{"formula": "Pb3CdSeTe3", "sg": "Pmmm, No. 47", "case": "uniaxial strain ε = -2.4% along [010]", "xc": "GGA-PBEsol", "remark": "doubtful", "energy relative to the unstrained cell [meV/atom]": 7.384}
{"formula": "YAlO3", "sg": "R-3c, No. 167", "case": "biaxial ε∥ = -2%, (0001) plane", "xc": "PET-MAD-S 1.6 (machine-learned potential)", "energy relative to the unstrained cell [meV/atom]": 13.08, "mean in-plane stress, positive in tension [GPa]": -10.58}
{"formula": "ordered TiS1.5Se0.5", "sg": "P3m1, No. 156", "case": "biaxial ε∥ = +0.75%, (0001) plane", "xc": "rev-vdW-DF2", "energy relative to the unstrained cell [meV/atom]": 0.790, "mean in-plane stress, positive in tension [GPa]": 1.074}
{"formula": "ordered Mg0.5Cd0.5F2", "sg": "Cmmm, No. 65", "case": "biaxial ε∥ = -1.5%, (010) plane", "xc": "GGA-PBEsol", "energy relative to the unstrained cell [meV/atom]": 5.421, "mean in-plane stress, positive in tension [GPa]": -3.969}
{"formula": "Sr2HfTiO6", "sg": "P4/mmm", "case": "+2% uniaxial strain along [100]", "xc": "SevenNet-0 (machine-learned potential)", "energy relative to the unstrained cell [meV/atom]": 3.844, "uniaxial stress, positive in tension [GPa]": 4.652}
{"formula": "MgCd2SeTe2", "sg": "Cm, No. 8", "case": "uniaxial strain ε = +3% along [010]", "xc": "MACE-MPA-0+D3(BJ) (machine-learned potential)", "energy relative to the unstrained cell [meV/atom]": 2.847, "uniaxial stress, positive in tension [GPa]": 0.929}
{"formula": "W2Se3S", "case": "sheet, +2% biaxial strain in its plane", "xc": "Stillinger-Weber (force field)", "energy relative to the unstrained cell [meV/atom]": 11.22, "mean in-plane stress, positive in tension [N/m]": 2.828}
{"formula": "MgZnPI", "case": "nanosheet, uniaxial strain εyy = +1%, y in-plane and ⊥ shortest lattice vector", "xc": "MACE-MPA-0+D3(BJ) (machine-learned potential)", "energy relative to the unstrained cell [meV/atom]": 0.399, "uniaxial stress, positive in tension [N/m]": 0.365}
{"formula": "Li6TeO6", "sg": "R-3", "case": "+3.6% biaxial strain in the (0001) plane", "xc": "PET-OMAD-S (machine-learned potential)", "energy relative to the unstrained cell [meV/atom]": 9.840, "mean in-plane stress, positive in tension [GPa]": 4.111}
{"formula": "ordered AgCl0.5Br0.5", "sg": "Imma, No. 74", "case": "biaxial ε∥ = +1.2%, (001) plane", "xc": "GGA-PBE", "energy relative to the unstrained cell [meV/atom]": 0.618, "mean in-plane stress, positive in tension [GPa]": 0.426}
{"formula": "ordered Si0.5Ge0.5", "sg": "R-3m, No. 166", "case": "uniaxial strain ε = +2% along [11-20]", "xc": "GFN1-xTB (tight binding)", "energy relative to the unstrained cell [meV/atom]": 2.842, "uniaxial stress, positive in tension [GPa]": 1.962}
{"formula": "FeCd13", "sg": "C2/m", "case": "+3% uniaxial strain along [010]", "xc": "PET-OMat-S (machine-learned potential)", "energy relative to the unstrained cell [meV/atom]": 1.262, "uniaxial stress, positive in tension [GPa]": 0.638}
{"formula": "TiTaSi2", "sg": "Immm, No. 71", "case": "biaxial ε∥ = +1%, (010) plane", "xc": "MACE-MPA-0 (machine-learned potential)", "energy relative to the unstrained cell [meV/atom]": 2.932, "mean in-plane stress, positive in tension [GPa]": 2.996}
{"formula": "TiSiC2", "sg": "P3m1, No. 156", "case": "biaxial ε∥ = +1.2%, (0001) plane", "xc": "GGA-PBE", "energy relative to the unstrained cell [meV/atom]": 3.889, "mean in-plane stress, positive in tension [GPa]": 4.379}
{"formula": "In3Al2As2Sb3", "sg": "Imm2", "case": "-3% uniaxial strain along [001], other dimensions held", "xc": "GGA-PBE", "energy relative to the unstrained cell [meV/atom]": 6.000, "uniaxial stress, positive in tension [GPa]": -2.085}
{"formula": "ordered ScIn0.5Ga0.5Se3", "sg": "R3, No. 146", "case": "biaxial ε∥ = +2%, (0001) plane", "xc": "GGA-PBEsol", "energy relative to the unstrained cell [meV/atom]": 6.049, "mean in-plane stress, positive in tension [GPa]": 2.093}
{"formula": "ordered Cd0.5Zn0.5Se0.5Te0.5", "sg": "R3m, No. 160", "case": "biaxial ε∥ = -1.6%, (0001) plane", "xc": "GGA-PBE", "energy relative to the unstrained cell [meV/atom]": 4.434, "mean in-plane stress, positive in tension [GPa]": -1.462}
{"formula": "ScSnGeSbSe5", "sg": "P3m1, No. 156", "case": "biaxial ε∥ = -2%, (0001) plane", "xc": "r²SCAN0", "remark": "doubtful: it includes the strain energy of another functional's geometry", "energy relative to the unstrained cell [meV/atom]": -3.563}
{"formula": "ordered In0.75Ga0.25P0.25Sb0.75", "sg": "Pmm2, No. 25", "case": "+2.25% (001) biaxial strain, out-of-plane dimension fixed", "xc": "MACE-MPA-0 (machine-learned potential)", "energy relative to the unstrained cell [meV/atom]": 9.921, "mean in-plane stress, positive in tension [GPa]": 2.112}
{"formula": "ScIn4AlN6", "sg": "Cm, No. 8", "case": "uniaxial strain ε = +1% along [100]", "xc": "GGA-PBE", "energy relative to the unstrained cell [meV/atom]": 0.683, "uniaxial stress, positive in tension [GPa]": 1.562}
{"formula": "ordered AlAs0.5Sb0.5", "sg": "R3m, No. 160", "case": "biaxial ε∥ = -0.5%, (0001) plane", "xc": "GGA-PBEsol", "energy relative to the unstrained cell [meV/atom]": 0.551, "mean in-plane stress, positive in tension [GPa]": -0.652}
{"formula": "ordered Sn0.25Si0.75", "sg": "P-4m2, No. 115", "case": "sheared by +2.4% between the [001] and [100] axes", "xc": "MACE-MPA-0 (machine-learned potential)", "energy relative to the unstrained cell [meV/atom]": 1.600, "shear stress [GPa]": 0.897}
{"formula": "4H-Au", "case": "uniaxial strain ε = +0.75% along [0001]", "xc": "EAM (force field)", "energy relative to the unstrained cell [meV/atom]": 0.367, "uniaxial stress, positive in tension [GPa]": 0.885}
{"formula": "Mn3CoSi4", "sg": "R3, No. 146", "case": "uniaxial strain ε = -3% along [0001]", "xc": "PET-OMat-S (machine-learned potential)", "energy relative to the unstrained cell [meV/atom]": 11.10, "uniaxial stress, positive in tension [GPa]": -10.61}